Calculated properties

[RPBE on rescaled PBEsol geometries] hexagonal Ru (P6₃/mmc), Ag impurity on the (0001) surface, A step (close-packed, square microfacet) of the unreconstructed stepped (011̄9) surface, 10.5 Å mean terrace width, A/B steps alternating, 1 Ag every 8.1 Å along the step (remark: not checked against measurements; a single point with large forces left, so relaxing it would change the energy): step-edge binding energy E_b (most favourable terrace site to most favourable step site, positive for attraction to the step) = 0.46 eV, change in step formation energy per unit length when Ag moves from a terrace site to a step site = -57 meV/Å, log10 of the step-to-terrace site occupancy ratio (most stable site of each, dilute Boltzmann estimate at 25 °C) = 7.9, log10 of the step-to-terrace site occupancy ratio (most stable site of each, dilute Boltzmann estimate at 200 °C) = 5.0, log10 of the step-to-terrace site occupancy ratio (most stable site of each, dilute Boltzmann estimate at 400 °C) = 3.5
[r2SCAN+rVV10 on rescaled PBEsol geometries] cubic Cu (Fm3̄m), atomic H adsorbate on the (100)-oriented surface, on unreconstructed stepped (9 1̄ 1) with 11.4 Å terraces and step edges parallel to [011], one H every 7.6 Å along the step direction (remark: not checked against measurements): step-edge binding energy E_b (most favourable terrace site to most favourable step site, positive for attraction to the step) = 0.06 eV, change in step formation energy per unit length when H moves from a terrace site to a step site = -8 meV/Å, log10 of the step-to-terrace site occupancy ratio (most stable site of each, dilute Boltzmann estimate at 25 °C) = 1.1, log10 of the step-to-terrace site occupancy ratio (most stable site of each, dilute Boltzmann estimate at 200 °C) = 0.7, log10 of the step-to-terrace site occupancy ratio (most stable site of each, dilute Boltzmann estimate at 400 °C) = 0.5
[r2SCAN+rVV10 on rescaled PBEsol geometries] cubic Mo (Im3̄m), W impurity on the (110) surface, on unreconstructed stepped (5 4 1̄) with 11.5 Å terraces and step edges parallel to [11̄1], one W every 8.1 Å along the step direction (remark: not checked against measurements): step-edge binding energy E_b (most favourable terrace site to most favourable step site, positive for attraction to the step) = 0.13 eV, change in step formation energy per unit length when W moves from a terrace site to a step site = -16 meV/Å, log10 of the step-to-terrace site occupancy ratio (most stable site of each, dilute Boltzmann estimate at 25 °C) = 2.3, log10 of the step-to-terrace site occupancy ratio (most stable site of each, dilute Boltzmann estimate at 200 °C) = 1.4, log10 of the step-to-terrace site occupancy ratio (most stable site of each, dilute Boltzmann estimate at 400 °C) = 1.0
[r2SCAN+rVV10 on rescaled PBEsol geometries] cubic Ni (Fm3̄m), Au impurity on the (111) surface, close-packed, square-faceted A steps separated by 12.0 Å terraces on unreconstructed vicinal (557), one Au for every 7.3 Å of step (remark: not checked against measurements): step-edge binding energy E_b (most favourable terrace site to most favourable step site, positive for attraction to the step) = 0.28 eV, change in step formation energy per unit length when Au moves from a terrace site to a step site = -37 meV/Å, log10 of the step-to-terrace site occupancy ratio (most stable site of each, dilute Boltzmann estimate at 25 °C) = 4.7, log10 of the step-to-terrace site occupancy ratio (most stable site of each, dilute Boltzmann estimate at 200 °C) = 2.9, log10 of the step-to-terrace site occupancy ratio (most stable site of each, dilute Boltzmann estimate at 400 °C) = 2.1